HSE gives the silicon–germanium complex (Si(Zr)–Ge(Zr)) in monoclinic ZrO2 (charge -1, spin 1/2, about C1 symmetry, nucleus: O with 3 Zr at 2.15 to 2.29 Å and 1 Ge at 2.36 Å, 2.36 Å from the atom with the most spin) (remark: this charge is never the stable one) an isotropic ¹⁷O hyperfine coupling a of -57.1 MHz, an axial ¹⁷O hyperfine coupling b (A∥ = a + 2b) of -14.2 MHz, a quadrupole coupling eQVzz/h of ¹⁷O of 1.03 MHz, a field-gradient asymmetry η of 0.71, a net spin on the atom (in its Voronoi cell) of 0.098 electrons and a net s spin on the atom (in its PAW sphere) of 0.007 electrons.
transition-state theory on r²SCAN+rVV10 predicts that the reaction Si-O + H2S → Si-SH + H-O of one molecule with one Si-O bond in amorphous SiOCN with 11% H (modelled as Si40O40N18C10H14) (at one 1.63 Å bond picked for a low transition state, with the attacked Si bonded to 4 O, and the leaving O to 2 Si at an angle of 144° to the bond) (remark: not checked against measurements; the glass is a bond-switching model; no tunnelling or back reaction) has a log10 of the prefactor in s⁻¹ (including the zero-point term, 25 °C) of 12.4, a log10 of the rate constant in s⁻¹ (once the molecule is beside the bond, 400 °C) of 0.3, a log10 of the rate per bond in s⁻¹ (in equilibrium with the gas at 1 bar, 400 °C) of -2.0, a log10 of the prefactor in s⁻¹ (including the zero-point term, 400 °C) of 11.7, a log10 of the rate constant in s⁻¹ (once the molecule is beside the bond, 900 °C) of 5.0 and a log10 of the rate per bond in s⁻¹ (in equilibrium with the gas at 1 bar, 900 °C) of 1.1.
harmonic transition-state theory on RPBE//rev-vdW-DF2 predicts that SiH3CH3* dissociation into SiH2CH3* and H* on the Si-terminated (112) surface of tetragonal MoSi2 with 12.1 preadsorbed O atoms per nm² (slab cell with a surface area of 1.24 nm²) (remark: the layer has a lower arrangement that the search missed; the surface itself rearranges; may include a further rebuilding of the surface) has a log10 of the reaction probability per collision from the gas (300 °C, if the layer doesn't block it) of -15.6.
transition-state theory on r²SCAN+rVV10 gives the reaction Sn-O + NH3 → Sn-NH2 + H-O of one molecule with one Sn-O bond in amorphous ZnSnO3 (at one 1.96 Å bond picked for a low transition state, with the attacked Sn bonded to 5 O, and the leaving O to 1 Sn and 2 Zn at angles of 110° and 112° to the bond) (remark: not checked against measurements; a learned potential made the glass; other bonds change too; may be several orders of magnitude too high; the search is unsure in glasses with a metal; rough, as the saddle's unstable mode wasn't resolved; the attacked bond doesn't fully break; includes a lasting rearrangement of the glass; a higher saddle may lie on the way; no tunnelling or back reaction) a log10 of the rate per bond in s⁻¹ (in equilibrium with the gas at 1 bar, 25 °C) of -13.5.
ωB97M-V/SMD//B3LYP-D4 with 12 explicit outer waters gives the aqueous-phase ligand substitution step [Ni(C6H5N3)(H2O)5]²⁺ + C6H5N3 ⇄ [Ni(C6H5N3)2(H2O)4]²⁺ + H2O (ligand, in any protonation state: benzotriazole) (remark: this method missed its lab check; the method's mean absolute error on like measurements is 2.5 log units) a log10 of the binding constant at 25 °C of 1.5 and a standard Gibbs energy of reaction at 25 °C of -8.4 kJ/mol.
rev-vdW-DF2 gives N2H4 on the Ru(10-15) surface at a trimethylenemethane precoverage of 2.2 nm⁻² (1.35 nm² cell, tmm: trimethylenemethane) (remark: the layer rearranges into a lower form than its reference; the layer has a lower arrangement that the search missed; the search may have missed a lower arrangement of the layer) a shortest bond from adsorbate N to surface Ru of 2.20 Å, a longest N-H bond length within the adsorbate of 1.04 Å and a N-N bond length within the adsorbate of 1.46 Å.
LDA on r²SCAN+rVV10 geometries predicts that a freestanding ZrO2 membrane with (001) faces and 6 cation layers, derived from the polar oIII polymorph (Pca2_1) (polar axis along c, 1×2 supercell (53 Å²) with 2 OH⁻ adsorbed on the positive surface and 2 H⁺ on the negative, 1 Hf substituting for Zr in the positive surface's outermost cation layer) (remark: the same calculation in r2SCAN+rVV10 missed its lab check) has a segregation energy from the film's middle (negative if favorable) of 0.003 eV per Hf.
r²SCAN+rVV10//rev-vdW-DF2 predicts that the elementary step Ir(CH2CHCH2)3* + O* ⟶ Ir(CH2CHCH2)2(CH2CHCH)* + OH* on O-precovered Ir(211) at 7.7 O per nm² (slab cell with a surface area of 1.82 nm²) (remark: the same calculation in rev-vdW-DF2 missed its lab check on clean surfaces' barriers; a lower path, on which other bonds change too, may exist; it binds differently on the clean surface; the clean surface's cell may differ in width) has an energy of the transition state less that on the clean surface, both relative to the gas of 3.56 eV.
HISS gives a regular Ge-Ge bond with an added H atom near the GeO2/Ge(001) interface (depth in Ge = 1.1 Å, relative to interface 1) (remark: one site in one model; the passivant doesn't stay bonded at the defect; the defect moves or rebonds away from this site; includes a wider rearrangement of the stack; the same calculation in HSE06 missed its lab check) a transition level above valence band of Ge (+1/-1) of 0.41 eV.
r²SCAN+rVV10 predicts that wurtzite ZnS alloyed with Ca at 16.7% of the cation sites (stress-free, single Zn40Ca8S48 special quasirandom structure, collective polarization reversal through the hexagonal-BN-like intermediate) has a mean travel of the anions relative to the cations of 1.473 Å and an effective charge of an anion over its travel of -2.00 e.
LAK ΔSCF on r²SCAN geometries predicts that a Ga atom (neighbours O at 1.87, 1.87, 1.89, 2.01 and 2.16 Å; nearest metal Zn at 2.83 Å; 2.48 Å from the defect) at an O vacancy (charge +2; the missing O was bonded to 2 Ga and 1 Zn; nearest metals Ga at 2.5 Å, Zn at 2.7 Å, Ga at 2.7 Å, Ga at 2.9 Å and Ga at 3.1 Å) in amorphous mixed oxide of indium, gallium and zinc in the atomic proportions 1:2:1 (remark: not checked against measurements; a learned potential made the glass; without the cell's charged background, about 0.2 eV higher per unit of positive charge) has a core-level Ga 2p binding-energy shift (relative to its element's mean in the defect-free film) of 0.78 eV.
rev-vdW-DF2 predicts that the reaction Rh(CH2CHCHCH2)(Cp)* → Rh(CH2CHCHCH)(Cp)* + H* on Rh(111) precovered with 1.9 (Cp) per nm² (slab cell with a surface area of 1.57 nm²) (remark: this method missed its lab check on clean surfaces' barriers; it binds differently on the clean surface) has an energy of the transition state less that on the clean surface, both relative to the gas of 1.17 eV.